With r2SCAN, we obtain for C12H9ClMnN8 in P-1 a slowest magnon speed of 0.23 km/s.
With r2SCAN, we obtain for the Y-Mg-Rh compound Y4Mg3Rh in P4/mmm, no. 123 a net magnetic moment of 0.00 μB per atom.
Calculations on C7H5NO5Sr in P-1 with r²SCAN+rVV10 yield an elastic constant (C11) of 57.0 GPa, an elastic constant (C12) of 32.8 GPa, an elastic constant (C13) of 29.0 GPa, an elastic constant (C22) of 46.9 GPa, an elastic constant (C23) of 22.0 GPa and an elastic constant (C33) of 125 GPa.
With r2SCAN, we obtain for Y4ScSe4 (yttrium scandium selenide) in I4/m, no. 87 a theoretical band gap of 0.00 eV.
Calculations on CmAlH6 in R-3m, no. 166 with r2SCAN yield a mean electron effective mass of 0.46 electron masses.
With r2SCAN, we obtain for SrRhPdSb2 (strontium rhodium palladium antimonide) in P4/nmm, no. 129 a field gradient Vzz (Sr) of 0.62 ×10²¹ V/m², a field gradient's asymmetry (Sr) of 0.00, a quadrupole coupling size (Sr) of 4.59 MHz, a highest NQR line (Sr) of 0.765 MHz, a field gradient Vzz (Rh) of -2.51 ×10²¹ V/m² and a field gradient's asymmetry (Rh) of 0.00.
Calculations on the V-Ni-Rh compound V2Ni9Rh in P4/mmm, no. 123 with r2SCAN yield a formation energy of -0.10 eV per atom.
Calculations on CsTiSnCl6 in C2 with r²SCAN+U+rVV10 yield a magnetisation of 0.040 T.
Calculations on Bi2O3 in Pm with r²SCAN + SOC yield a r2SCAN gap with the coupling of 1.97 eV. In experiments on Bi2O3 (α, P21/c), the band gap is 2.84 eV (powder).
With HSE06, we obtain for Ca2Fe3Sb(PO4)6 in R3 a theoretical band gap of 3.93 eV.
Calculations on rock-salt PrO with r2SCAN yield a nearest neighbours (Pr–O) of 2.54 Å.
Calculations on Sc6FeAg2 in Amm2 with r2SCAN yield a formation energy of -0.08 eV per atom.
With HSE06, we obtain for RaAmO3 (radium americium oxide) in R-3c, no. 167 a theoretical band gap of 2.47 eV.
With r2SCAN, we obtain for Co2GaGe (cobalt gallium germanide) in P4/mmm, no. 123 a magnetisation of 0.36 T and a spin polarisation at Fermi level of 24 %.
Calculations on the Hf-Zr-Ir compound HfZr2Ir in I-42m, no. 121 with r2SCAN yield a resistivity times mean free path along worst axis of 26.8 ×10⁻¹⁶ Ω m² and a spin polarisation of current of 2 %.
With r2SCAN, we obtain for MoCoP2 (molybdenum cobalt phosphide) in P63/mmc, no. 194 a mean Bader charge (Mo) of 0.86 e, a mean Bader charge (Co) of 0.20 e and a mean Bader charge (P) of -0.53 e.